Calculated properties

Crystal & Space group & Case & Theory & Remark & Result \\
\hline
tetragonal LiCd2GaTe4 & #121 & using the LiCd2InTe4 cell parameters & PET-OMAD-S (machine-learned potential) & - & shear modulus (Hill average) 13.57 GPa; Young's modulus (Hill average) 34.72 GPa; elastic constant C11 37.03 GPa; elastic constant C12 19.27 GPa; elastic constant C13 20.79 GPa; elastic constant C33 41.29 GPa \\
orthorhombic BaRuN3 & #63 & - & MACE-MPA-0 (machine-learned potential) & - & shear modulus (Hill average) 24.16 GPa; Young's modulus (Hill average) 65.55 GPa; Poisson's ratio (Hill average) 0.356; longitudinal speed of sound in a polycrystal 4.413 km/s; transverse speed of sound in a polycrystal 2.084 km/s; elastic Debye temperature 272.9 K \\
Sb2AlNAs2 & P-3m1 & - & PET-OMAD-S (machine-learned potential) & - & shear modulus (Hill average) 30.46 GPa; Young's modulus (Hill average) 82.33 GPa; elastic constant C11 128.0 GPa; elastic constant C12 86.01 GPa; elastic constant C13 69.63 GPa; elastic constant C33 125.4 GPa \\
monoclinic CoPdAuAgSn4 & #8 & - & PET-OMat-S (machine-learned potential) & - & shear modulus (Hill average) 20.12 GPa; Young's modulus (Hill average) 55.63 GPa; Poisson's ratio (Hill average) 0.383; longitudinal speed of sound in a polycrystal 3.376 km/s; transverse speed of sound in a polycrystal 1.473 km/s; elastic Debye temperature 179.1 K \\
hexagonal Zr3TiSb2As2 & #187 & ordered P3m1 structure with 15% unlike-atom pairs & PET-MAD-S 1.6 (machine-learned potential) & - & shear modulus (Hill average) 54.66 GPa; Young's modulus (Hill average) 139.3 GPa; highest zone-centre vibration of the computed cell 269.7 cm⁻¹; Poisson's ratio (Hill average) 0.274; longitudinal speed of sound in a polycrystal 5.063 km/s; transverse speed of sound in a polycrystal 2.823 km/s \\
rhombohedral MnCr2SnO6 & #146 & - & SevenNet-0 (machine-learned potential) & - & shear modulus (Hill average) 57.85 GPa; Young's modulus (Hill average) 155.7 GPa; elastic constant C11 265.9 GPa; elastic constant C12 153.2 GPa; elastic constant C13 123.2 GPa; elastic constant C33 204.4 GPa \\
Cu5Al7 & Amm2 & - & MACE-MPA-0 (machine-learned potential) & - & shear modulus (Hill average) 30.88 GPa; Young's modulus (Hill average) 84.12 GPa; Poisson's ratio (Hill average) 0.362; longitudinal speed of sound in a polycrystal 5.353 km/s; transverse speed of sound in a polycrystal 2.490 km/s; elastic Debye temperature 345.7 K \\
orthorhombic ZrPtAu7 & #44 & - & SevenNet-0 (machine-learned potential) & - & shear modulus (Hill average) 11.80 GPa; Young's modulus (Hill average) 34.41 GPa; Poisson's ratio (Hill average) 0.458; longitudinal speed of sound in a polycrystal 2.983 km/s; transverse speed of sound in a polycrystal 0.835 km/s; elastic Debye temperature 107.9 K \\
cubic VAu3 & #221 & - & PBEsol & doubtful & shear modulus (Hill average) 24.12 GPa; Young's modulus (Hill average) 68.95 GPa; Poisson's ratio (Hill average) 0.429; longitudinal speed of sound in a polycrystal 3.477 km/s; transverse speed of sound in a polycrystal 1.225 km/s; elastic Debye temperature 162.6 K \\
monoclinic C2N2Te4 & #14 & - & PET-MAD-S 1.6+D3(BJ) (machine-learned potential) & - & shear modulus (Hill average) 4.50 GPa; Young's modulus (Hill average) 11.74 GPa; Poisson's ratio (Hill average) 0.304 \\
tetragonal TaPd6Bi & #123 & - & SevenNet-0 (machine-learned potential) & - & shear modulus (Hill average) 31.38 GPa; Young's modulus (Hill average) 87.29 GPa; elastic constant C11 183.1 GPa; elastic constant C12 132.2 GPa; elastic constant C13 109.0 GPa; elastic constant C33 149.0 GPa \\
cubic TiCu3 & #221 & - & MACE-MPA-0 (machine-learned potential) & - & shear modulus (Hill average) 29.43 GPa; Young's modulus (Hill average) 81.20 GPa; elastic constant C11 126.7 GPa; elastic constant C12 104.8 GPa; elastic constant C44 55.51 GPa; Poisson's ratio (Hill average) 0.379 \\
hexagonal Hf5Al4 & #193 & - & MACE-MPA-0 (machine-learned potential) & - & shear modulus (Hill average) 61.20 GPa; Young's modulus (Hill average) 155.8 GPa; elastic constant C11 200.1 GPa; elastic constant C12 79.24 GPa; elastic constant C13 59.55 GPa; elastic constant C33 230.2 GPa \\
tetragonal YHfIr2 & #123 & - & MACE-MPA-0 (machine-learned potential) & - & shear modulus (Hill average) 39.07 GPa; Young's modulus (Hill average) 107.9 GPa; elastic constant C11 190.5 GPa; elastic constant C12 128.3 GPa; elastic constant C13 130.9 GPa; elastic constant C33 192.7 GPa \\
tetragonal Mn2AlZn & #123 & - & HISS & doubtful & shear modulus (Hill average) 58.60 GPa; Young's modulus (Hill average) 140.7 GPa; elastic constant C11 129.7 GPa; elastic constant C12 58.29 GPa; elastic constant C13 51.18 GPa; elastic constant C33 123.5 GPa \\
trigonal W2SSeTe2 & #156 & - & r2SCAN+D3(BJ) & - & shear modulus (Hill average) 37.09 GPa; Young's modulus (Hill average) 88.81 GPa; elastic constant C11 180.1 GPa; elastic constant C12 33.33 GPa; elastic constant C13 10.93 GPa \\
orthorhombic KAlTe2 & #66 & - & SevenNet-l3i5+D3(BJ) (machine-learned potential) & - & shear modulus (Hill average) 5.44 GPa; Young's modulus (Hill average) 14.47 GPa; energy relative to the C2/c structure 26.07 meV/atom; Poisson's ratio (Hill average) 0.329; longitudinal speed of sound in a polycrystal 2.350 km/s; transverse speed of sound in a polycrystal 1.186 km/s \\
triclinic Hf3ScGe4Sb4 & #2 & - & PET-OMat-S (machine-learned potential) & - & shear modulus (Hill average) 53.36 GPa; Young's modulus (Hill average) 132.7 GPa; highest zone-centre vibration of the computed cell 227.7 cm⁻¹; energy relative to the I4mm order 2.663 meV/atom; Poisson's ratio (Hill average) 0.243; longitudinal speed of sound in a polycrystal 4.207 km/s \\
GaAl2Sb3 & P3m1 & - & PET-OMat-S (machine-learned potential) & - & shear modulus (Hill average) 27.89 GPa; Young's modulus (Hill average) 69.56 GPa; elastic constant C11 86.35 GPa; elastic constant C12 30.85 GPa; elastic constant C13 20.63 GPa; elastic constant C33 95.87 GPa \\
tetragonal Rb2CdSnTe4 & #121 & - & PBEsol & - & shear modulus (Hill average) 9.69 GPa; Young's modulus (Hill average) 24.60 GPa; elastic constant C11 30.50 GPa; elastic constant C12 11.08 GPa; elastic constant C13 8.40 GPa \\
cubic Be3CdS4 & #215 & - & r2SCAN & - & shear modulus (Hill average) 42.42 GPa; Young's modulus (Hill average) 109.3 GPa; elastic constant C11 128.8 GPa; elastic constant C12 64.85 GPa; elastic constant C44 51.27 GPa \\
rhombohedral Cd3Be2SSe4 & #160 & - & MACE-MPA-0 (machine-learned potential) & - & shear modulus (Hill average) 18.62 GPa; Young's modulus (Hill average) 50.29 GPa; elastic constant C11 79.75 GPa; elastic constant C12 40.71 GPa; elastic constant C13 37.14 GPa; elastic constant C33 120.7 GPa \\
orthorhombic Pd2ZrPb3 & #42 & - & PET-OMAD-S (machine-learned potential) & - & shear modulus (Hill average) 15.37 GPa; Young's modulus (Hill average) 43.63 GPa; Poisson's ratio (Hill average) 0.419; longitudinal speed of sound in a polycrystal 3.054 km/s; transverse speed of sound in a polycrystal 1.140 km/s; elastic Debye temperature 138.2 K \\
tetragonal YSc2Pd3 & #123 & - & PET-OMat-S (machine-learned potential) & - & shear modulus (Hill average) 32.62 GPa; Young's modulus (Hill average) 88.31 GPa; elastic constant C11 136.1 GPa; elastic constant C12 82.21 GPa; elastic constant C13 81.46 GPa; elastic constant C33 143.8 GPa \\
trigonal CsCdInCl6 & #149 & - & r2SCAN & - & shear modulus (Hill average) 6.26 GPa; Young's modulus (Hill average) 16.75 GPa; elastic constant C11 32.07 GPa; elastic constant C12 16.54 GPa; elastic constant C13 11.95 GPa \\
orthorhombic MgLaNO & #29 & - & SevenNet-0 (machine-learned potential) & - & shear modulus (Hill average) 32.06 GPa; Young's modulus (Hill average) 84.74 GPa; Poisson's ratio (Hill average) 0.322; longitudinal speed of sound in a polycrystal 4.920 km/s; transverse speed of sound in a polycrystal 2.523 km/s; elastic Debye temperature 334.4 K \\
C4HP5 & P21/c & - & rVV10 & - & shear modulus (Hill average) 5.44 GPa; Young's modulus (Hill average) 14.05 GPa; Poisson's ratio (Hill average) 0.290 \\
rhombohedral BaSrSbBr & #160 & - & SevenNet-0 (machine-learned potential) & - & shear modulus (Hill average) 9.08 GPa; Young's modulus (Hill average) 24.15 GPa; elastic constant C11 43.28 GPa; elastic constant C12 20.48 GPa; elastic constant C13 17.06 GPa; elastic constant C33 25.87 GPa \\
monoclinic Nb2TiO6 & #15 & - & MACE-MPA-0 (machine-learned potential) & - & shear modulus (Hill average) 51.63 GPa; Young's modulus (Hill average) 139.5 GPa; Poisson's ratio (Hill average) 0.351; longitudinal speed of sound in a polycrystal 6.500 km/s; transverse speed of sound in a polycrystal 3.115 km/s; elastic Debye temperature 462.9 K \\
tetragonal TaFeNi2 & #139 & - & PET-OMat-S (machine-learned potential) & - & shear modulus (Hill average) 88.41 GPa; Young's modulus (Hill average) 226.0 GPa; energy relative to the Amm2 structure 20.45 meV/atom; Poisson's ratio (Hill average) 0.278; longitudinal speed of sound in a polycrystal 4.947 km/s; transverse speed of sound in a polycrystal 2.741 km/s \\
MnNi2Al3 & P4/mmm & - & MACE-MPA-0 (machine-learned potential) & - & shear modulus (Hill average) 60.11 GPa; Young's modulus (Hill average) 156.3 GPa; elastic constant C11 214.1 GPa; elastic constant C12 101.0 GPa; elastic constant C13 120.6 GPa; elastic constant C33 123.3 GPa \\
orthorhombic PtIrNi2Al4 & #38 & - & MACE-MPA-0 (machine-learned potential) & - & shear modulus (Hill average) 56.34 GPa; Young's modulus (Hill average) 154.0 GPa; Poisson's ratio (Hill average) 0.366; longitudinal speed of sound in a polycrystal 5.261 km/s; transverse speed of sound in a polycrystal 2.415 km/s; elastic Debye temperature 343.1 K \\